[r2SCAN+U] triclinic K₂UCl₆ (P1̄): E_hull = 9 meV atom⁻¹, mass density = 3.01 g/cm3
[r2SCAN+rVV10 shifted to the HSE06 gap] C18H34Ge4S2 (P-1): n(589 nm) at 39° from the b axis = 1.66, n(589 nm) at 40° from the a axis = 1.81, n at 589 nm along the indicatrix axis 44° from the crystallographic c axis = 2.03
[r2SCAN+rVV10] trigonal NaLiCdTe₂ (P3m1): per-atom electron population of the occupied Cd(4d) states = 10, DOS-weighted average of E − E_VBM over occupied Cd 4d states = -8.35 eV, per-atom electron population of the occupied Te(5s) states = 1.8, DOS-weighted average of E − E_VBM over occupied Te 5s states = -10.32 eV, per-atom electron population of the occupied Te(5p) states = 5.2, DOS-weighted average of E − E_VBM over occupied Te 5p states = -1.60 eV
[r2SCAN+rVV10] tetragonal CsRbK₂OI₂ (I4mm): mean Bader atomic volume of cesium = 39.5 Å^3, mean Bader atomic volume of rubidium = 31.2 Å^3, mean Bader atomic volume of potassium = 21.5 Å^3, mean Bader atomic volume of oxygen = 21.2 Å^3, mean Bader atomic volume of iodine = 59.5 Å^3
[r2SCAN] orthorhombic Sc₂Ir₅Sn (Pbam): unscreened intraband plasma energy = 2.92 eV, lowest bare plasma energy over all polarisations = 2.40 eV, ħω of the lowest plasmon = 13.31 eV, solar absorptance α_s (opaque) = 43 %, luminous transmittance of a 10 nm thick film = 14 %, spectral width of the hyperbolic regime = 0.00 eV
[r2SCAN] trigonal Ba₂SrSi₆O₁₂N₂ (P3̄): per-atom electron population of the occupied Ba(5p) states = 5.9, DOS-weighted average of E − E_VBM over occupied Ba 5p states = -10.35 eV, per-atom electron population of the occupied Si(3p) states = 1.0, DOS-weighted average of E − E_VBM over occupied Si 3p states = -4.59 eV, per-atom electron population of the occupied O(2p) states = 5.2, DOS-weighted average of E − E_VBM over occupied O 2p states = -2.58 eV
[r2SCAN] orthorhombic AlAm₃S₆ (Cmc2₁): electric field gradient V_zz at Al = -0.64 ×10²¹ V/m², asymmetry parameter of the electric field gradient at Al = 0.15, modulus of the aluminum nuclear quadrupole coupling e²Qq/h = 2.27 MHz, highest-frequency Al NQR line = 0.677 MHz
[r2SCAN] Hf2Co2Sn (Cmmm): electric field gradient V_zz at Hf = -15.7 ×10²¹ V/m², asymmetry parameter of the electric field gradient at Hf = 0.92, modulus of the hafnium nuclear quadrupole coupling e²Qq/h = 1279 MHz, highest-frequency Hf NQR line = 249 MHz, electric field gradient V_zz at Co = 7.70 ×10²¹ V/m², asymmetry parameter of the electric field gradient at Co = 0.29
[r2SCAN+rVV10] tetragonal TlPb₈O₄Br₉ (P4/n): per-atom electron population of the occupied Pb(6p) states = 1.1, DOS-weighted average of E − E_VBM over occupied Pb 6p states = -2.32 eV, per-atom electron population of the occupied O(2p) states = 4.9, DOS-weighted average of E − E_VBM over occupied O 2p states = -2.12 eV, per-atom electron population of the occupied Br(4p) states = 5.4, DOS-weighted average of E − E_VBM over occupied Br 4p states = -1.52 eV
[r2SCAN+U+rVV10 shifted to the HSE06 gap] LiCrBr4 (P2/m): theoretical energy difference ΔE (absorption onset minus band gap) = 0.37 eV, direct absorption edge (α = 10 μm⁻¹) = 2.97 eV, direct absorption coefficient at 589 nm = 0.00 per μm, ideal PCE at 0.5 μm absorber thickness (direct transitions only) = 5.5 %
[r2SCAN+rVV10] monoclinic Cs₃RbCu₂P₂ (Pm): electron effective mass for density of states calculations = 0.40 m0, effective density of states in the conduction band at 300 K = 6.3e+18 cm^-3, energy separation to the next conduction band = 0.61 eV, effective mass (holes) = 1.4 m0, m*_DOS,h = 1.4 m0, VB effective density of states at 300 K = 4.4e+19 cm^-3
[r2SCAN+rVV10] C16H13N3O2 (P-1): m*_h (15° off [11̄0]) = 7.1 m0, m_h* (24° from a*) = 28 m0